DFT results

Q: What does ωB97M-V/SMD//B3LYP-D4 with no outer waters give for the aqueous conversion of [TiO(C2H6O7P2)(H2O)3] (distorted octahedral, singlet, ligand bound by 2 phosphoryl O, protonated at alcohol O and phosphoryl O ×2) to [Ti(C2H6O7P2)(OH)2(H2O)] (octahedral, singlet, ligand bound by 1 alcohol OH and 2 phosphoryl O, protonated at coordinated alcohol O and phosphoryl O ×2) (balanced by liquid water; ligand, in any protonation state: 1-hydroxyethane-1,1-diphosphonate) (remark: not checked against measurements)?
A: The standard Gibbs energy change at 25 °C is 10.6 kJ/mol.

Task: estimate the HSE06 result for lithium at the hafnium position in monoclinic HfO₂ (net spin moment: 3 μB for charge +2, 2 μB for charge +1) (remark: the same atoms are lower as another defect; the spin is unsure).
Answer: mass-weighted displacement ΔQ between the charge states (+2/+1) 3.18 amu^½ Å and largest displacement of an atom between the charge states (+2/+1) 0.14 Å

Task: estimate the HSE06-D3//r2SCAN+rVV10 result for SiMe3Cl adsorbed on β-Si3N4(0001) with 6.0 NH2 and 6.0 NH per nm² (coverage 0.67 per nm², intact) (remark: not checked against measurements).
Answer: adsorption energy (negative if bound) -0.52 eV

Q: What does CCSD(T)//ωB97X-D3(BJ) give for the gas-phase dissociative ionization e⁻ + AlMe2(OH2) → AlMe2 + H2O⁺ + 2 e⁻ (remark: not checked against measurements)?
A: The thermochemical threshold energy at 0 K is 13.07 eV.

Task: estimate the r²SCAN result for a Ga atom (neighbours O at 1.88, 1.90, 1.93 and 2.03 Å; H at 1.66 Å; nearest metal Zn at 2.89 Å; 1.66 Å from the defect) at an O vacancy holding two H (charge 0; as two H on metals; the missing O was bonded to 3 In and 1 Ga; nearest metals Ga at 1.8 Å, In at 2.3 Å, In at 2.7 Å, In at 2.7 Å and In at 3.4 Å) in amorphous In-Ga-Zn-O (In:Ga:Zn = 3:1:1) (remark: such values missed their lab check; a learned potential made the glass).
Answer: quadrupole coupling C_Q of ⁷¹Ga 5.4 MHz and field-gradient asymmetry η 0.43

Q: What does r2SCAN on r2SCAN+rVV10 geometries give for a free-standing ZrO₂ slab (parent phase: polar orthorhombic Pca21, orientation: (011), cation layers: 12) (polarized along c, with F⁻ adsorbates on the positive surface and fluorine substituted for oxygen on the negative, each at a coverage of 1 per 38 Å²) (remark: not checked against measurements)?
A: The surface energy (mean of both faces, relative to the crystal and free HF and H2O at 0 K) is 0.90 J/m², the energy relative to the bulk monoclinic (P21/c) phase and free HF and H2O at 0 K is 226.5 meV per cation, the energy of the crystal that it was cut from relative to the bulk monoclinic (P21/c) phase is 50.0 meV per cation and the vacuum level at the polarization's positive face minus that at its negative face is 2.09 eV.

Q: What does r2SCAN+rVV10 give for the reaction Ga-O + H2 → Ga-H + H-O of one molecule with one Ga-O bond in amorphous phase of InGaZnO₄ (at one 1.84 Å bond picked for a low product, with the attacked Ga bonded to 4 O, and the leaving O to 2 Ga and 1 Zn at angles of 89° and 96° to the bond, in the product) (remark: a learned potential made the glass; other bonds change too; reducing the cations instead may be far more favourable)?
A: The distance from the attacked Ga to the leaving O is 2.71 Å, the distance from the attacked Ga to the molecule's attacking H is 1.56 Å, the distance from the molecule's attacking H to the transferred H is 3.22 Å and the distance from the leaving O to the transferred H is 0.99 Å.

Q: What does r2SCAN with a full core hole give for an O atom (neighbours Ga at 1.83 Å (which has 4 O), Ga at 1.85 Å (4 O), In at 2.32 Å (6 O)) in amorphous In-Ga-Zn-O (In:Ga:Zn = 1:2:1) (defect-free, melt-quenched sample 4, broadened by 1 eV, energy scale aligned to the experimental peak of ZnO) (remark: such values missed their lab check; a learned potential made the glass)?
A: The onset of the O K-edge absorption (where the cross-section reaches 0.25 Mb) is 532.36 eV, the centroid of the O K-edge absorption (over 528 to 548 eV) is 538.36 eV, the peak energy of the O K-edge absorption (1st of 3 peaks) is 533.9 eV, the peak energy of the O K-edge absorption (2nd of 3 peaks) is 536.0 eV and the peak energy of the O K-edge absorption (3rd of 3 peaks) is 541.0 eV.

Q: What does r2SCAN molecular dynamics give for one impact of a neutral 4 eV Xe atom on uncovered Pt(111) substrate (target at 0 K, bombarded at 45° to the normal, line of incidence 1.69 and 0.41 Å from two Pt atoms in the top surface plane) (remark: not checked against measurements; one trajectory, not a mean)?
A: The number of the slab's bonds left broken is 0.00.

Q: What does r2SCAN with semicore states give for an In atom (bonded to 6 O at 2.11 to 2.37 Å) in amorphous In-Ga-Zn-O (In:Ga:Zn = 1:1:2) (undefected host, quenched structure no. 4) (remark: such values missed their lab check, which had only other elements; a learned potential made the glass; the sign means little, as η is near 1)?
A: The quadrupole coupling C_Q of ¹¹⁵In is 161 MHz.

Task: estimate the rev-vdW-DF2 result for Si-terminated IrSi(011) bearing a NH₃ adlayer (axes b < a < c) (periodic surface cell of 1.57 square nanometres).
Answer: work function (0.6 per nm²) 4.16 eV, mean Bader charge per adsorbate (0.6 per nm²) 0.02 e, work function (2.5 per nm²) 2.51 eV, mean Bader charge per adsorbate (2.5 per nm²) -0.03 e, work function (3.8 per nm²) 2.07 eV and mean Bader charge per adsorbate (3.8 per nm²) -0.08 e

Q: What does HSE06 on r2SCAN geometries give for an O atom (bonded to 3 Ga and 1 Zn; 2.57 Å from the defect) at an O vacancy (charge 0; the missing O was bonded to 2 Ga and 1 Zn; nearest metals Ga at 1.5 Å, Ga at 1.6 Å, Zn at 2.0 Å, Zn at 2.7 Å and Zn at 3.6 Å) in a-GaZnO (Ga:Zn = 1:2) (remark: such values missed their lab check; a learned potential made the glass)?
A: The quadrupole coupling C_Q of ¹⁷O is -3.08 MHz.

Task: estimate the r2SCAN+rVV10 result for the reaction [C2H3O2]* + AlMe2(OiPr) → Me* + [C2H3O2]AlMe(OiPr) (AlMe2(OiPr) = isopropoxodimethylaluminium) at a full inhibitor layer of acetic acid (bound by AcOH + OH* → C2H3O2* + H2O; 3.4 per nm²), less one molecule per cell, on amorphous SiO2 with 4.1 OH per nm² (1.45 nm² cell) (remark: not checked against measurements; one patch of a glass that a learned potential made; the slab has a lower form).
Answer: reaction energy (from the separated reactants to the adsorbed products) -1.98 eV and reaction energy (from the separated reactants to the separated products) -1.12 eV

Task: estimate the RPA@PBEsol//r2SCAN+rVV10 result for GaMe3 adsorbed on Si(111), with one H on each top Si atom (molecularly adsorbed at 0.87 per nm²) (remark: not checked against measurements).
Answer: adsorption energy (negative if bound) -0.27 eV

Q: What does r2SCAN+rVV10 on r2SCAN geometries give for Co interstitial in a-CaMgSi₂O₆ (in the 0 charge state, mean over the most stable site of each cell) (remark: not checked against measurements; a learned potential made the glass)?
A: The solution energy (against bulk Co) is 2.47 eV and the solution energy (against a free Co atom) is -2.42 eV.

Q: What does LAK on r2SCAN geometries give for a Zn atom (bonded to 4 O; 2.29 Å from the defect) at interstitial H (charge -1; as H on metal; nearest metals In at 1.8 Å, Zn at 2.3 Å, Zn at 2.6 Å, Zn at 2.7 Å and In at 3.2 Å) in amorphous In-Zn oxide (In:Zn = 1:1) (remark: such values missed their lab check; a learned potential made the glass; usually not the lowest form at this charge)?
A: The quadrupole coupling C_Q of ⁶⁷Zn is -21.4 MHz.

Task: estimate the PBEsol result for the band of the antisymmetric Mo-O stretch of O bonded to Mo and Ru (one mode per cell) at the reacting site after the step MoO2Cl2 → MoO2Cl* + Cl* on bare (0001)-oriented Ru (slab model with a cell area of 1.0 nm²) (remark: such values missed their lab check in r2SCAN+rVV10; the product may have lower forms).
Answer: harmonic wavenumber 745 cm-1

Task: estimate the r²SCAN result for the tetragonal (P42/nmc) phase of ZrO₂ doped with Cd on 6.25% of cation sites, with 3.12% of the O sites vacant for charge compensation (unstressed, disorder represented by a single Zr₃₀Cd₂O₆₂ quasirandom cell) (remark: the same calculation in r2SCAN+rVV10 missed its lab check).
Answer: mean static permittivity (at fixed strain) 50.2, lowest principal static permittivity (at fixed strain) 22.6, middle principal static permittivity (at fixed strain) 54.3 and highest principal static permittivity (at fixed strain) 73.6

Q: What does HISS give for Y on Al's site next to a vacancy of Al in wurtzite AlN [P63mc] (net spin 2 μB at charge -1 and 1 μB at charge -2, in a metastable form at charge -1) (remark: this method missed its lab check)?
A: The transition level above valence band (-1/-2) is 2.67 eV and the transition level below conduction band (-1/-2) is 3.95 eV.

Q: What does PBEsol on r2SCAN geometries give for Cu interstitial in a-Na₂Si₂O₅ (Fermi energy at midgap) (remark: not checked against measurements; a learned potential made the glass)?
A: The most stable charge state is 1 e.

Task: estimate the r²SCAN result for wurtzite AlN co-doped with Mg (4.17% of cation sites) and V (2.08% of cation sites) (σ = 0, Al₄₅Mg₂VN₄₈ SQS (one configuration), homogeneous P reversal, wurtzite → h-BN-like → inverted wurtzite) (remark: the same calculation in r2SCAN+rVV10 missed its lab check; real films switch at far lower fields).
Answer: intrinsic coercive field from the path's steepest slope (forward) 28.9 MV/cm and intrinsic coercive field from the path's steepest slope (backward) 28.8 MV/cm

Q: What does RPBE ΔSCF on r2SCAN+rVV10 geometries give for a surface Al atom (bonded to 6 Ru and 3 Al, and to Ti of the adsorbate; level with the adsorbate-free surface's top heavy atom) beside intact adsorbed Ti(NMe2)4 on bare, unpassivated (110) RuAl (adsorption density 1.00 nm⁻²) (remark: its lab check passed, but had no case like this)?
A: The core-level Al 2p3/2 binding-energy shift (relative to the substrate's own line) is 0.32 eV.

Task: estimate the ωB97M-V//ωB97X-D3(BJ) result for the gas-phase dissociative electron attachment e⁻ + V(iPr)Cl3 → V(iPr)Cl2 + Cl⁻ (remark: not checked against measurements).
Answer: thermochemical threshold energy at 0 K -0.34 eV

Task: estimate the ωB97M-V//ωB97X-D3(BJ) result for the reaction SeOF₂⁺(g) → SeF₂⁺(g) + O(g) (remark: not checked against measurements).
Answer: dissociation energy at 0 K 2.44 eV

Q: What does optB88-vdW//rev-vdW-DF2 give for the reaction Ir(acac)(CO)2(g) + 3 H2O(g) → Ir(s) + 7 CO(g) + 13/2 H2(g) (acac: acetylacetonate) (remark: this method missed its lab check, putting depositions too far uphill)?
A: The electronic reaction energy is 9.11 eV, the reaction free energy with each gas at 1 bar (200 °C) is 1.28 eV, the reaction free energy with each gas at 1 bar (300 °C) is -0.01 eV and the reaction free energy with each gas at 1 bar (400 °C) is -1.31 eV.

Q: What does ωB97M-V//ωB97X-D3(BJ) give for the gas-phase dissociation Nb(NtBu)H⁺ → Nb(NtBu)⁺ + H (remark: not checked against measurements)?
A: The dissociation energy at 0 K is 2.64 eV.

Q: What does PBE0-D3(BJ)//ωB97X-D3(BJ) give for the gas-phase dissociative electron attachment e⁻ + Al(C5Me5) → Al⁻ + C5Me5 (remark: not checked against measurements)?
A: The thermochemical threshold energy at 0 K is 3.23 eV.

Q: What does PBEsol give for gadolinium and niobium co-doped tetragonal-phase HfO₂ (P42/nmc), at 12.5% and 12.5% of cation sites, respectively (unstressed, disorder represented by a single Hf₂₄Gd₄Nb₄O₆₄ quasirandom cell) (remark: the same calculation in r2SCAN+rVV10 missed its lab check; the tetragonal cell is distorted, and is tetragonal only on average)?
A: The mean static permittivity (at fixed strain) is 40.7, the lowest principal static permittivity (at fixed strain) is 24.0, the middle principal static permittivity (at fixed strain) is 43.4 and the highest principal static permittivity (at fixed strain) is 54.6.

Task: estimate the HSE06 on r2SCAN geometries result for an O atom (bonded to 2 In and 2 Zn at 1.94 to 2.20 Å) in a-InZnO (In:Zn = 1:2) (undefected host, quenched structure no. 2) (remark: such values missed their lab check; a learned potential made the glass; the sign means little, as η is near 1).
Answer: quadrupole coupling C_Q of ¹⁷O -1.40 MHz

Q: What does harmonic transition-state theory on r2SCAN+rVV10//rev-vdW-DF2 give for bond cleavage in Ta(NH₂)Cl₂* yielding Ta(NH)Cl₂* + H* on ε-TaN(101̄1) terminated by N atoms (remark: the same calculation in rev-vdW-DF2 missed its lab check on barriers)?
A: The log10 of the forward rate constant in s⁻¹ (200 °C) is 3.7, the log10 of the forward rate constant in s⁻¹ (300 °C) is 5.3, the log10 of the forward rate constant in s⁻¹ (400 °C) is 6.5 and the log10 of the backward rate constant in s⁻¹ (300 °C, per site at unit coverages) is -8.7.

Q: What does r2SCAN+rVV10 give for single Li atom on suspended graphene with a one-ring pore (six C atoms removed) and N substituted at its 6 rim sites (remark: not checked against measurements; the atom falls into the opening, which then holds it; leaving the opening costs more)?
A: The barrier to pass through the sheet from where it lands is 0.00 eV.

Task: estimate the transition-state theory on r2SCAN+rVV10 result for TaCl5 adsorbed on a full inhibitor layer of aniline (bound by aniline → C6H6N* + ½ H2; 2.0 per nm²), less one molecule per cell, on bare (110) face of tungsten (1.48 nm² periodic slab model) (remark: not checked against measurements; with estimated vibrations).
Answer: Arrhenius activation energy of molecular desorption (400 °C) 4.77 eV, log10 of the prefactor of molecular desorption in s⁻¹ (400 °C) 17.8, log10 of the rate constant of molecular desorption in s⁻¹ (250 °C) -28.2, log10 of the rate constant of molecular desorption in s⁻¹ (400 °C) -17.9 and log10 of the rate constant of molecular desorption in s⁻¹ (550 °C) -11.4